Simulation summary

formula & symmetry & functional & resistivity at 300 K [μΩ cm] \\
\hline
Zr$_{6}$Sc$_{2}$Mg$_{2}$C$_{3}$N$_{7}$ & #65 & r2SCAN & 35.6 \\
Ti$_{2}$CN & #166 & PBEsol & 11.8 \\
B2 rhodium aluminide & - & r2SCAN & 4.2 \\
Ti5N4 & I4/m & PBEsol & 38.5 \\